First-principles data

Compound	Case	Theory	Remark	Result
uncharged 180° domain wall in an NbOI2-type monolayer of NbOCl2	at +2% strain along the metal-oxygen chain axis with the other axis held, started within a pair of chains, two walls per 2 cells	r2SCAN+rVV10	not checked against measurements; the wall may be at a saddle, and functionals differ widely	σ_DW (negative if stripe domains are more stable) 1.64 meV/Å; maximum polar displacement between domain walls normalized to the single-domain value 0.98
an uncharged 180° domain wall in a CuInP2S6-type monolayer of CuInP2S6	at +2% biaxial strain, started between two rows of mobile ions, two walls per 4 cells	PBEsol	not checked against measurements; the wall may be at a saddle, and functionals differ widely	σ_DW (negative if stripe domains are more stable) -11.45 meV/Å; wall width (from the steepest gradient between rows) 5.3 Å; maximum polar displacement between domain walls normalized to the single-domain value 1.02
uncharged 180° domain wall in an SnS-type monolayer of GeS	started between two rows, two walls per 6 cells	PBEsol	not checked against measurements; the wall may be at a saddle, and functionals differ widely	σ_DW (negative if stripe domains are more stable) 60.84 meV/Å; maximum polar displacement between domain walls normalized to the single-domain value 0.87
uncharged 180° domain wall in an SnS-type monolayer of SnSe	at +4% strain along the armchair axis with the other axis held, started on a row with an upper metal, two walls per 10 cells	r2SCAN+rVV10	not checked against measurements; the wall may be at a saddle, and functionals differ widely	σ_DW (negative if stripe domains are more stable) 74.73 meV/Å; wall width (from the steepest gradient between rows) 5.8 Å; maximum polar displacement between domain walls normalized to the single-domain value 0.99
uncharged 180° domain wall in an NbOI2-type monolayer of NbOBr2	at +2% strain along the metal-oxygen chain axis with the other axis held, started between two pairs of chains, two walls per 2 cells	PBEsol	not checked against measurements; the wall may be at a saddle, and functionals differ widely	σ_DW (negative if stripe domains are more stable) 0.63 meV/Å; maximum polar displacement between domain walls normalized to the single-domain value 0.99
uncharged 180° domain wall in an SnS-type monolayer of GeSe	started on a row with an upper metal, two walls per 10 cells	r2SCAN+rVV10	not checked against measurements; the wall may be at a saddle, and functionals differ widely	σ_DW (negative if stripe domains are more stable) 177.60 meV/Å; wall width (from the steepest gradient between rows) 4.4 Å; maximum polar displacement between domain walls normalized to the single-domain value 1.06